orthorhombic TiAlLiO4 (Imma) was studied in DFT (r2SCAN), where its E_f equals -3.1 eV per atom.
Within DFT-PBE, tetragonal SmLiAs (P4/nmm) is found to have an E_f of -1.0 eV per atom.
Within r2SCAN+rVV10, monoclinic AuAgTe (Pc) is found to have an E_f of -0.1 eV per atom.
Within r2SCAN+U, orthorhombic Mn11SiO24 (Cmmm) is found to have an E_f of -1.9 eV per atom.
monoclinic Ni2K5O6 (Cm) was studied in DFT (r2SCAN), where its E_f equals -1.3 eV per atom.
SrCdSn (P-62m) was studied in DFT (r2SCAN), where its E_f equals -0.6 eV per atom.
Within r2SCAN+U+rVV10, monoclinic TiFeLiI6 (C2) is found to have an E_f of -0.9 eV per atom.
rhombohedral RbSbO3 (R-3) was studied in r2SCAN+rVV10, where its E_f equals -1.8 eV per atom.
Within DFT-PBE, triclinic ScY2GdO6 (P-1) is found to have an E_f of -3.5 eV per atom.
Within r2SCAN+rVV10, cubic perovskite RuBaO3 is found to have an E_f of -2.1 eV per atom.
Within r2SCAN+rVV10, Pt3RhTe6 (R3m) is found to have an E_f of -0.4 eV per atom.
Within DFT-PBE, orthorhombic LaSeBr (Pnma) is found to have an E_f of -1.9 eV per atom.
Cs2NaIrI6 (Fm-3m) was studied in r2SCAN+rVV10, where its E_f equals -1.0 eV per atom.
orthorhombic CoMn2O6H (Pmn21) was studied in r2SCAN+rVV10, where its E_f equals -1.7 eV per atom.
tetragonal ThYN2 (I41/amd) was studied in DFT (r2SCAN), where its E_f equals -1.8 eV per atom.
Within r2SCAN+rVV10, rhombohedral Na2TeCl6 (R-3) is found to have an E_f of -1.4 eV per atom.
hexagonal AuKTe (P63/mmc) was studied in hybrid DFT (HSE06), where its E_f equals -0.8 eV per atom.
Within DFT-PBE, tetragonal Cd2SiO4 (I-42d) is found to have an E_f of -1.8 eV per atom.
orthorhombic MgCs2BrCl3 (Pnma) was studied in HSEsol, where its E_f equals -2.0 eV per atom.
CsRbLu2O4 (Pnma) was studied in hybrid DFT (HSE06), where its E_f equals -2.7 eV per atom.
Within DFT-PBE, ZrBr (C2/m) is found to have an E_f of -0.9 eV per atom.
Within DFT (r2SCAN), LaZnGe (P63/mmc) is found to have an E_f of -0.8 eV per atom.
Within r2SCAN+rVV10, monoclinic GaAgCl5 (C2/m) is found to have an E_f of -1.0 eV per atom.
Within DFT (r2SCAN), trigonal WNb2TiC4 (P3m1) is found to have an E_f of -0.6 eV per atom.
Within r2SCAN+rVV10, monoclinic YC7I2 (C2/m) is found to have an E_f of -0.4 eV per atom.
KNdTe4 (P4/nbm) was studied in r2SCAN+rVV10, where its E_f equals -1.1 eV per atom.
Na2LiAlF6 (Fm-3m) was studied in DFT (r2SCAN), where its E_f equals -3.4 eV per atom.
Within DFT (r2SCAN), Sc2NiC2 (P4/mbm) is found to have an E_f of -0.4 eV per atom.
Within DFT (r2SCAN), tetragonal CoCaLi2O4 (I-42m) is found to have an E_f of -2.0 eV per atom.
rhombohedral Pb2EuSrLi4 (R-3m) was studied in DFT (r2SCAN), where its E_f equals -0.5 eV per atom.
orthorhombic GaFeS3 (Cmc21) was studied in r2SCAN+rVV10, where its E_f equals -0.6 eV per atom.
monoclinic RuScSr2O6 (P21/c) was studied in DFT-PBE, where its E_f equals -2.5 eV per atom.